When Ti3HfO8 in Cm (+3.6% biaxial strain in the (001) plane) is calculated with MACE-MPA-0 (machine-learned potential), the average volume per atom is 13.5 Å^3/atom.